At the r²SCAN+rVV10//rev-vdW-DF2 level, the splitting of surface-bound H2O2 into surface-bound OOH and one hydrogen adatom on iridium (111) precovered with methylcyclopentadienyl at an areal density of 1.9 nm⁻² (slab area 1.61 × 10⁻¹⁴ cm² per cell) (remark: the same calculation in rev-vdW-DF2 missed its lab check on clean surfaces' barriers; an adsorbed state may be short-lived) shows a reverse activation barrier from the separately adsorbed products of 0.78 eV.
At the optB88-vdW//rev-vdW-DF2 level, the surface reaction SiH3Cl* → SiH3* + Cl* over Si-terminated Mo3Si(110) with a preadsorbed Cl density of 8.9 per nm² (slab area 1.35 × 10⁻¹⁴ cm² per cell) (remark: the same calculation in rev-vdW-DF2 missed its lab check on clean surfaces' barriers; the layer rearranges into a higher form than its reference, and a lower one may exist; the saddle has no imaginary mode on a rigid slab; DFT didn't follow the whole path) shows a reverse activation barrier from the separately adsorbed products of 0.95 eV.
According to RPBE//rev-vdW-DF2, the dissociation of adsorbed MoOCl4 into adsorbed MoOCl3 and Cl on O-precovered Mo(110) (10.7 O atoms per nm²) (slab area 1.12 × 10⁻¹⁴ cm² per cell) (remark: the layer rearranges into a higher form than its reference, and a lower one may exist; an adsorbed state may be short-lived; it may split as it lands; a ligand has nearly left the adsorbed molecule; the layer has a lower arrangement that the search missed; the barrier may be far too high, as the path may not begin at the reactant's lowest pose; a lower path, on which other bonds change too, may exist) has a reverse activation barrier from the separately adsorbed products of 1.84 eV.
At the RPBE//rev-vdW-DF2 level, the reaction CH4* → CH3* + H* on Ru/Si-terminated CsCl-type RuSi(110) precovered with 8.2 CH3 per nm² (slab area 0.97 × 10⁻¹⁴ cm² per cell) (remark: the surface itself rearranges; the layer rearranges into a higher form than its reference, and a lower one may exist; the barrier may be too high, as the path starts above the reactants' lowest state) shows a reverse activation barrier from the separately adsorbed products of 0.47 eV.